Computed values

GaAl2N3 (Imm2), +1% biaxial strain in the (001) plane by PET-MAD-S 1.6+D3(BJ) (machine-learned potential) => energy relative to the unstrained cell 1.893 meV/atom, mean in-plane stress, positive in tension 2.800 GPa
MgZnSe₂ (P3m1, trigonal), under uniaxial strain of -3% in the [0001] direction by WC => energy relative to the unstrained cell 4.620 meV/atom, uniaxial stress, positive in tension -1.892 GPa
wurtzite InN (P63mc), -4.5% biaxial strain in the (10-10) plane by r²SCAN => energy relative to the unstrained cell 45.81 meV/atom, mean in-plane stress, positive in tension -10.26 GPa
Ti₆Nb₂VZn₃ (Cmmm, orthorhombic), (001) in-plane biaxial strain of +2.4%, no out-of-plane cell relaxation by PET-OMat-S (machine-learned potential) => energy relative to the unstrained cell 13.36 meV/atom, mean in-plane stress, positive in tension 5.154 GPa
Cu₄ZrS₄ (I4̄2m, tetragonal), +0.8% equibiaxial strain in (110) by r2SCAN+D3(BJ) => energy relative to the unstrained cell 1.079 meV/atom, mean in-plane stress, positive in tension 1.188 GPa
BaCa₃Zn₄Ge₄ (C2/m, monoclinic), under uniaxial strain of -2.4% in the [001] direction by PET-OMAD-S (machine-learned potential) => energy relative to the unstrained cell 4.884 meV/atom, uniaxial stress, positive in tension -2.827 GPa
LaLu₃N₂Se₂F₂ (Cm, monoclinic), +1% equibiaxial strain in (010) by GGA-PBEsol => energy relative to the unstrained cell 1.474 meV/atom, mean in-plane stress, positive in tension 1.253 GPa
MgZnO₂ (I4₁/amd, tetragonal), -2.25% equibiaxial strain in (001) by rigid-ion Morse (force field) => energy relative to the unstrained cell 11.02 meV/atom, mean in-plane stress, positive in tension -8.976 GPa
Li₂AgAsS₄ (I4̄2m, tetragonal), +3% equibiaxial strain in (100) by PET-OMat-S (machine-learned potential) => energy relative to the unstrained cell 4.619 meV/atom, mean in-plane stress, positive in tension 1.168 GPa
Na₂CsNbO₄ (I4̄2m, tetragonal), -1% equibiaxial strain in (001) by r2SCAN+D3(BJ) => energy relative to the unstrained cell 1.094 meV/atom, mean in-plane stress, positive in tension -1.010 GPa
In₄GaAs₅ (Imm2, orthorhombic), under uniaxial strain of -2% in the [100] direction by r²SCAN => energy relative to the unstrained cell 2.942 meV/atom, uniaxial stress, positive in tension -1.745 GPa
MgCdHg₂Se₄ (I4̄2m, tetragonal), under uniaxial strain of +1.6% in the [100] direction by GGA-PBEsol => energy relative to the unstrained cell 0.529 meV/atom, uniaxial stress, positive in tension 0.389 GPa
SnGe₁₂Si₃ (P3m1, trigonal), +1.5% equibiaxial strain in (0001) by GGA-PBEsol => energy relative to the unstrained cell 5.318 meV/atom, mean in-plane stress, positive in tension 2.397 GPa
TiSiC₂ (R3m, rhombohedral), +1% equibiaxial strain in (0001) by GGA-PBEsol => energy relative to the unstrained cell 2.876 meV/atom, mean in-plane stress, positive in tension 3.921 GPa
K₂SnHfSe₄ (P2/m, monoclinic), [100], [010] shear strain component = +1.12% by GGA-PBEsol => energy relative to the unstrained cell 0.333 meV/atom, shear stress 0.348 GPa
Cd₃Zn₂Se₂Te₃ (R3m, rhombohedral), -0.75% equibiaxial strain in (0001) by r2SCAN+D3(BJ) => energy relative to the unstrained cell 0.932 meV/atom, mean in-plane stress, positive in tension -0.685 GPa